First-principles data

When Hf adatom at a close-packed W(110) step is calculated with r2SCAN+rVV10 (remark: this method missed its lab check on metal adatoms; the slab's magnetism may be an artefact), the adsorption energy of the adatom attached to the step from the lower terrace, free-atom reference (negative = bound) is -7.593 eV. We ran RPBE on a single In adatom at a type-A step edge (square microfacet) of Ru(0001) (remark: the same calculation in r2SCAN+rVV10 missed its lab check on metal adatoms) and found that its adsorption energy of the adatom attached to the step from the lower terrace, free-atom reference (negative = bound) is -3.437 eV. We ran PBEsol on a single Mn adatom at a type-A step edge (square microfacet) of Ir(111) (remark: the same calculation in r2SCAN+rVV10 missed its lab check on metal adatoms) and found that its adsorption energy of the adatom attached to the step from the lower terrace, free-atom reference (negative = bound) is -5.376 eV. We ran RPBE on Bi adatom at a close-packed Al(100) step (remark: the same calculation in r2SCAN+rVV10 missed its lab check on metal adatoms) and found that its adsorption energy of the adatom attached to the step from the lower terrace, free-atom reference (negative = bound) is -2.766 eV. We ran r2SCAN+rVV10 on an isolated Ag adatom at the B-type step (triangular microfacet) on Mg(0001) (remark: this method missed its lab check on metal adatoms; the adatom is metastable, as it's lower once it enters or rearranges the surface) and found that its adsorption energy of the adatom attached to the step from the lower terrace, free-atom reference (negative = bound) is -3.029 eV. We ran PBEsol on an isolated Sb adatom at the B-type step (triangular microfacet) on Hf(0001) (remark: not checked against measurements) and found that its adsorption energy of the adatom attached to the step from the lower terrace, free-atom reference (negative = bound) is -5.413 eV. We ran r2SCAN+rVV10 on a single Mo adatom at a type-A step edge (square microfacet) of Ag(111) (remark: this method missed its lab check on metal adatoms; the adatom is metastable, as it's lower once it enters or rearranges the surface) and found that its adsorption energy of the adatom attached to the step from the lower terrace, free-atom reference (negative = bound) is -2.626 eV. We ran r2SCAN+rVV10 on a single Zr adatom at an A step (with a square microfacet) of Pd(111) (remark: this method missed its lab check on metal adatoms; the adatom is metastable, as it's lower once it enters or rearranges the surface; the slab's magnetism may be an artefact) and found that its adsorption energy of the adatom attached to the step from the lower terrace, free-atom reference (negative = bound) is -8.512 eV. We ran r2SCAN+rVV10 on a single W adatom at an A step (with a square microfacet) of Os(0001) (remark: this method missed its lab check on metal adatoms) and found that its adsorption energy of the adatom attached to the step from the lower terrace, free-atom reference (negative = bound) is -8.438 eV. We ran r2SCAN+rVV10 on a single Mn adatom at a close-packed step of Pt(100) (remark: this method missed its lab check on metal adatoms; the program warned about an electronic state) and found that its adsorption energy of the adatom attached to the step from the lower terrace, free-atom reference (negative = bound) is -5.201 eV. When a single Cu adatom at a type-A step edge (square microfacet) of Au(111) is calculated with RPBE (remark: the same calculation in r2SCAN+rVV10 missed its lab check on metal adatoms), the adsorption energy of the adatom attached to the step from the lower terrace, free-atom reference (negative = bound) is -2.725 eV. We ran RPBE on an isolated Bi adatom at the B-type step (triangular microfacet) on Rh(111) (remark: the same calculation in r2SCAN+rVV10 missed its lab check on metal adatoms) and found that its adsorption energy of the adatom attached to the step from the lower terrace, free-atom reference (negative = bound) is -4.155 eV. We ran RPBE on an isolated Au adatom at the B-type step (triangular microfacet) on Zn(0001) (remark: the same calculation in r2SCAN+rVV10 missed its lab check on metal adatoms; the adatom is metastable, as it's lower once it enters or rearranges the surface) and found that its adsorption energy of the adatom attached to the step from the lower terrace, free-atom reference (negative = bound) is -2.629 eV. We ran RPBE on a single Pd adatom at a close-packed step of fcc Co(100) (remark: the same calculation in r2SCAN+rVV10 missed its lab check on metal adatoms) and found that its adsorption energy of the adatom attached to the step from the lower terrace, free-atom reference (negative = bound) is -3.518 eV. We ran PBEsol on Pd adatom at a close-packed Ta(110) step (remark: the same calculation in r2SCAN+rVV10 missed its lab check on metal adatoms) and found that its adsorption energy of the adatom attached to the step from the lower terrace, free-atom reference (negative = bound) is -5.779 eV.